Simulation summary

an optimally tuned hybrid with spin-orbit coupling predicts that magnesium tungsten nitride (Mg3WN4) (Pmn2_1) has a calculated band gap E_g of 5.2 eV.

r2SCANh predicts that monoclinic AlNbO4 (C2/m) has a calculated smallest direct gap of 5.19 eV, a D_calc of 4.36 g/cm3 and a ΔE vs. competing phases of -28 meV atom⁻¹.

the bands' velocities (r2SCAN, with PBEsol's spin-orbit correction) predicts that intermetallic Hf3Tc2In (P4/mmm) has a ħω_p (r2SCAN, incl. any SOC correction) of 3.68 eV.

r2SCAN+rVV10 gives GeCl4 (P21/c) a formation energy from the elements of -1.2 eV per atom.

Boltzmann equation in PET-OMat, on a structure that the potential relaxed and DFT didn't gives barium nickel fluoride (BaNi2F6) (P-31m) (temperature: 300, grain: 50) (remark: without scattering by spins) a MLIP-based phonon thermal conductivity in the b direction at 300 K from Boltzmann transport theory of 2.90 W/(m·K), a lattice thermal conductivity along [001] at 300 K obtained by solving the BTE with MLIP force constants of 2.43 W/(m·K) and a mean phonon thermal conductivity κ_ph at 300 K and 50 nm grain size from the Boltzmann transport equation with a machine-learned interatomic potential of 2.01 W/(m·K).

r2SCAN predicts that Ga5As3Se3(1 0 0) surface (Pmm2) has a surface energy γ of 0.6 J/m².

r2SCAN gives intermetallic Pd5Pt5Cu2 (C2/m) a volume of 15 Å³/atom.

HSE06 gives NaNd5Se8 (I-4) (remark: 4f levels left out) a calculated band gap E_g of 2.3 eV.

In experiments on BeF2 (amorphous), the bulk modulus is 19 GPa (adiabatic). r2SCAN+U predicts that α-quartz BeF2 (P3_121) has a bulk modulus of 24 GPa.

As measured, Bi2Al4O9 (Pbam) has a density of 6.12 g/cm³. r2SCAN0 predicts that mullite-type Bi2Al4O9 has a calculated smallest direct gap of 5.22 eV, a D_calc of 6.33 g/cm3 and a ΔE vs. competing phases of -30 meV atom⁻¹.

r2SCAN gives magnesium mercury telluride (MgHg4Te5) (I-4m2) (temperature: 100) a four-phonon (4ph) share of scattering among the phonons responsible for heat transport at 100 K from the Peierls–Boltzmann equation in r2SCAN of 31.4 % and a cutoff MFP giving half of the total lattice thermal conductivity at 100 K by the BTE with the r2SCAN meta-GGA of 154.7 nm.

r2SCAN+rVV10 gives BaC4O4 (I4/mcm) a formation energy from the elements of -1.3 eV per atom.

an optimally tuned hybrid (PBE-based) gives Ag4(SO4)Te (P2_13) an optimally tuned α_SR of 22.7 % and a spread of the Wannier function used for tuning of 3.47 Å².

r2SCAN gives lanthanum nickel osmium oxide (La2NiOsO6) (R-3) a net magnetization of 0.0 Bohr magnetons per atom.

r2SCAN+rVV10 predicts that a (10-17) slab of palladium germanide (Pd3Ge4) (R-3m) has a work function Φ of 4.7 eV.

r2SCAN gives magnesium gallium nitride (Mg3GaN) (Pm-3m) a modulus of rigidity (G) of 59 GPa and an elastic modulus of 143 GPa.

HSE06 gives Ag3Mo3O9(AsO4) (R-3m) a calculated band gap E_g of 3.7 eV.

HSE06 predicts that Ca5Bi3O (Fmmm) has a formation energy from the elements of -1.4 eV per atom.

r2SCAN+rVV10 predicts that half-Heusler TiNiSn has a largest principal value of the r2SCAN BTE lattice thermal conductivity tensor at 300 K of 18.60 W/(m·K).

r2SCAN predicts that ω-RhCu2Al7(1 1 2) surface has a surface energy γ of 1.3 J/m².

r2SCAN predicts that LaCuOSe (P4/nmm) has a D_calc of 6.81 g/cm3, a ΔE vs. competing phases of -41 meV atom⁻¹ and a cohesive energy per atom of 5.52 eV per atom.

Meep, on r2SCAN gives terbium cobalt silicide (TbCo9Si2) (I4_1/amd) a wire-grid polarizer extinction ratio at 193 nm of 19.0 dB and a WGP transmittance at 193 nm of 27 %.

r2SCAN+rVV10 gives potassium indium selenide (KIn2Se2) (R-3m) (spin-restricted) a formation energy from the elements of -0.9 eV per atom.

r2SCAN gives CuCdAuSiSe4 (I-4) a net magnetization of 0.0 Bohr magnetons per atom.

r2SCAN+U predicts that a (0 0 1) slab of copper magnesium oxide (Cu2MgO4) (I4_1/amd) has an E_vac − E_VBM of 6.1 eV.

r2SCAN gives intermetallic Nb6Mo5Pt (Immm) a bulk modulus of 228 GPa.

r2SCAN predicts that Ca5Si2Sb (I4/mcm) has a formation energy from the elements of -0.8 eV per atom.

PBEsol predicts that erbium nickel arsenide (ErNi4As2) (P4_2/mnm) has an electrical resistivity at 300 K of 32 uOhm cm.

r2SCAN+U predicts that magnesium iron oxide (Mg3FeO4) (C2/m) has a maximum local moment m_max of 3.42 Bohr magnetons, a magnetisation μ_0M of 0.00 T and a ferromagnetic stabilization energy relative to the lowest competing magnetic order of -12 meV per magnetic atom.

r2SCAN gives potassium dysprosium niobium oxide (K3DyNb2O8) (P-3m1) (remark: 4f moments left out) a net magnetization of 0.0 Bohr magnetons per atom.

r2SCAN predicts that intermetallic VAl(1 0 0) surface (P4/mmm) has a work function Φ of 4.0 eV.

HSE06, on the structure from r2SCAN+rVV10 gives ScSbS3 (Pnma) an optical dielectric constant ε_∞ calculated with HSE06 of 7.52.